Computed values

Task: estimate the r²SCAN with semicore states result for a Zn atom (bonded to 4 O at 1.90 to 2.06 Å) in InGaZnO4 (amorphous, low density, 5.24 g/cm³) (quenched structure 3, no defects) (remark: such values missed their lab check; a learned potential made the glass).
Answer: quadrupole coupling C_Q of ⁶⁷Zn 14.9 MHz

Q: What does r2SCAN meta-GGA give for a Zn atom (bonded to 4 O; 3.11 Å from the defect) at interstitial H (charge +1; as a hydroxyl; nearest metals In at 2.5 Å, Zn at 2.7 Å, In at 2.8 Å, Ga at 2.9 Å and In at 3.1 Å) in amorphous In-Ga-Zn oxide (In:Ga:Zn = 2:1:2) (remark: such values missed their lab check; a learned potential made the glass)?
A: The quadrupole coupling C_Q of ⁶⁷Zn is -9.6 MHz and the field-gradient asymmetry η is 0.33.

Task: estimate the LAK on r²SCAN geometries result for a Zn atom (bonded to 5 O; 3.93 Å from the defect) at an O vacancy (charge 0; the missing O was bonded to 2 In and 2 Zn; nearest metals In at 1.6 Å, Zn at 1.8 Å, Zn at 2.1 Å, In at 2.3 Å and Ga at 3.7 Å) in amorphous In-Ga-Zn oxide (In:Ga:Zn = 5:1:6) (remark: such values missed their lab check; a learned potential made the glass).
Answer: quadrupole coupling C_Q of ⁶⁷Zn -25.0 MHz

Q: What does HSE06 on r²SCAN geometries give for a Zn atom (bonded to 3 O; to 4 O without the defect; 1.63 Å from the defect) at an O vacancy holding one H (charge -1; as H on metal; the missing O was bonded to 4 Zn; nearest metals Zn at 1.4 Å, Zn at 1.6 Å, Zn at 1.8 Å, Zn at 2.2 Å and Zn at 3.6 Å) in amorphous Ga-Zn oxide (Ga:Zn = 1:5) (remark: such values missed their lab check; a learned potential made the glass; metals trap two of the electrons, and in HSE06 such forms are almost never as stable as charge +1)?
A: The quadrupole coupling C_Q of ⁶⁷Zn is -11.2 MHz.